First-principles data

r2SCAN gives BaSrAg2P2 (#164) (-3.6% biaxial strain parallel to (0001), zero out-of-plane strain) a mean distance to the nearest neighbour of 2.746 Å, a shortest distance from Ba to its first shell of neighbours of 3.350 Å and a longest distance from Ba to its first shell of neighbours of 3.367 Å.

r²SCAN+SOC predicts that Na2LiMoF6 (#225) has a largest spin moment on one atom of 2.550 μB and a largest orbital moment on one atom, in size of 0.061 μB.

PBEsol gives Cs2K2Mg4SbP3 (#107) a formation energy of -0.6 eV per atom.

PBEsol predicts that Ru5Pt (P-62m) has a formation energy of 0.0 eV per atom.

PBEsol predicts that TiNb3B4 (#8) has a lowest optical phonon at the zone centre (negative if imaginary) of 232.5 cm⁻¹.

HSE06 gives Ti2BN (Cmcm) a calculated band gap of 0.0 eV.

PBEsol predicts that Pb5SSe2Te2 (#160) (remark: doubtful) has a mean electron effective mass of 0.12 electron masses.

LDA predicts that Pt4S3Se5 (#156) has a density of states within about 0.4 eV of the Fermi level of 0.216 states/eV per atom.

r2SCAN predicts that SrO2 (#15) has a lowest optical phonon at the zone centre (negative if imaginary) of 107.9 cm⁻¹, a mean lattice thermal conductivity at 300 K of 4.454 W/(m K) and a mean lattice thermal conductivity at 300 K with a single isotope of each element of 4.462 W/(m K).

r²SCAN+rVV10 gives ZrTiSn2C4 (#156) a volume of 15 Å³ per atom.

PBEsol+D3 predicts that NaGeAs (P3m1) has a volume of 23 Å³ per atom.

HSE06 gives VAu3 (#123) (remark: not the ground state; doubtful) a formation energy of 0.0 eV per atom.

r2SCAN gives wurtzite ZnTe (#186) (biaxially strained by +2.4% in the (10-10) plane) an energy relative to the unstrained cell of 9.537 meV/atom and a mean in-plane stress, positive in tension of 2.168 GPa.

PBEsol gives Cs2SeI4 (#139) (biaxially strained by +1.5% in the (001) plane) a lowest optical phonon at the zone centre (negative if imaginary) of 15.23 cm⁻¹, a mean electronic relative permittivity of 3.906 and a long-wavelength refractive index (mean over directions) of 1.976.

r²SCAN+rVV10 gives PbCu2SiSe2Te2 (#5) a volume of 25 Å³ per atom.

PBEsol predicts that In3AlBi4 (#6) (constrained to the In3AlSb4 lattice) (remark: without LO-TO splitting) has a highest zone-center phonon frequency of 310 cm⁻¹.

MGGAC predicts that Ca2Rh3Ni (#166) (under uniaxial strain of +2% in the [1-100] direction) has a density of states within about 0.2 eV of the Fermi level of 0.743 states/eV per atom.

r2SCAN gives ZnGePAs (#9) a hole mass (harmonic mean over directions) of 0.173 m_e and a highest zone-centre vibration of the computed cell of 374.3 cm⁻¹.

B3PW91 gives MgHg3S2Te2 (#160) (biaxially strained by +1% in the (0001) plane) a calculated band gap of 0.3 eV.

HSE06 predicts that CdAs2 (#98) (under uniaxial strain of -2.25% in the [110] direction) has a calculated band gap of 0.8 eV. Experiment gives unstrained CdAs2 (I4122) a band gap of 1.0 eV (298 K).

r²SCAN-L predicts that Hf2AlC (#160) (constrained to the Hf2GaC lattice) has a calculated band gap of 0.0 eV.

ωB97X gives Mg2Al2Te4Se (#164) a calculated band gap of 5.8 eV.

OFR2 predicts that WMoSi2C4 (P3m1) has a calculated band gap of 0.0 eV.

r2SCAN gives KHgBiBr3Cl3 (#1) (remark: without LO-TO splitting) a highest zone-center phonon frequency of 239 cm⁻¹.